HSE06 gives H in an interstitial position neighboring Ti replacing Hf in o-HfO₂ (Pca2₁, no. 29) (charge +2, spin 1/2, about C1 symmetry, nucleus: Hf with 7 O at 2.11 to 2.22 Å, 2.16 Å from the atom with the most spin) (remark: the electron may be partly the host's own) a net spin on the atom (in its Voronoi cell) of -0.006 electrons, a net p spin on the atom (in its PAW sphere) of -0.001 electrons and a net d spin on the atom (in its PAW sphere) of -0.006 electrons.

PBEsol on HSE06 geometries predicts that Be replacing C in 4H-SiC (4H polytype, charge -1, spin 1/2, on the quasi-cubic site of C, about Cs symmetry, nucleus: Si with 3 C at 1.90 to 1.91 Å and 1 Be at 1.97 Å, 1.97 Å from the atom with the most spin, mean of 2 alike) has a net spin on the atom (in its Voronoi cell) of 0.009 electrons.